| formula | symmetry | system | theory | remark | energy of substitution [eV] |
|---|---|---|---|---|---|
| Zn2SeS | P-4m2, No. 115 | iodine dopant on a sulfur site, sublattice concentration 1/8 | r²SCAN | doubtful | 2.64 |